formula  symmetry  functional  undoped Seebeck coefficient at 300 K in the density-of-states scattering model [μV K⁻¹]  undoped Seebeck coefficient at 600 K in the density-of-states scattering model [μV K⁻¹]  undoped Seebeck coefficient at 900 K in the density-of-states scattering model [μV K⁻¹]
tetragonal ZrCuSiAs  P4/nmm  HSE06+SOC  1  2  4